aluminium nitride (space group F-43m, no. 216), N-on-Al antisite by HSE06 -> charge-state transition level (2+/1+) referenced to the VBM 1.51 eV, charge-state transition level (2+/1+) under the CBM 3.05 eV, charge-state transition level (1+/0) referenced to the VBM 2.27 eV, charge-state transition level (1+/0) under the CBM 2.29 eV, charge-state transition level (0/1−) referenced to the VBM 3.18 eV, charge-state transition level (0/1−) under the CBM 1.38 eV
ZrSi2O6 (space group C2/c), Si on Zr's site, in the growth that favours it most by r2SCAN with HSE06 band edges (remark: further charges may be stable) -> ΔHf (EF = E_VBM + Eg/2) 2.03 eV
Ca2IrZn (space group R3m) by r2SCAN+rVV10 -> E_exf per unit area 39.6 meV/Å^2, exfoliation energy 155 meV per atom, N(EF) of the monolayer 0.41 per eV per atom, work function W of the 2D sheet 2.85 eV, single-layer total magnetization 0.36 μB per formula unit
InZnAgSe3 (space group Cm, no. 8), H at an interstitial site by r2SCAN+rVV10 with HSE06 band edges -> charge-state transition level (1+/0) referenced to the VBM 0.94 eV, charge-state transition level (1+/0) under the CBM 0.01 eV
Pb0.745Ca0.255S (space group Fm-3m), random alloy by r2SCAN+rVV10 -> formation energy from the elements -1.1 eV/atom
Zn3Cu6As4S12 (space group R3, no. 146), Pr dopant on a Cu site, Wyck. 9b, frac. coords. 0.05 0.17 0.68 by r2SCAN with HSE06 band edges (remark: further charges may be stable; 4f levels left out) -> charge-state transition level (2+/0) referenced to the VBM 0.31 eV, charge-state transition level (2+/0) under the CBM 1.32 eV
quartz (silicon(IV) oxide) (space group P3221, no. 154), complex of a Zr dopant on a Si site and an O vacancy by HSE06 (remark: Zr_Si–v_O(+2) may not be converged) -> charge-state transition level (2+/0) referenced to the VBM 3.29 eV, charge-state transition level (2+/0) under the CBM 4.49 eV
monoclinic HfO2 (space group P21/c), Si on Hf's site next to interstitial Li by HSE06 -> metastable charge-state transition level (1+/0) referenced to the VBM 4.70 eV, metastable charge-state transition level (1+/0) under the CBM 0.98 eV, metastable charge-state transition level (0/1−) referenced to the VBM 4.42 eV, metastable charge-state transition level (0/1−) under the CBM 1.27 eV
Ti2CaO5 (space group Pbam, no. 55), Cl dopant on an O site, Wyckoff position 4f (0, 0.5, 0.29), growth conditions most favorable for the defect by r2SCAN with HSE06 band edges (remark: further charges may be stable) -> formation energy (charge +1, Fermi level at VBM) -1.94 eV
barium metaniobate (space group Pbam, no. 55), Ba_i migration, ion charge: 2, path: the easiest by HSE06 on a learned potential's paths -> migration barrier Em 2.57 eV
BiSiTe3 (space group P-31m), Sb on Te's site by HSE06 (remark: further charges may be stable) -> charge-state transition level (1+/1−) referenced to the VBM 0.06 eV, charge-state transition level (1+/1−) under the CBM 1.12 eV
Ba4CaMg (space group P4/mmm), (100) surface, ending in half a plane of Ba2Mg over Ba2Ca by r2SCAN -> workfunction 2.6 eV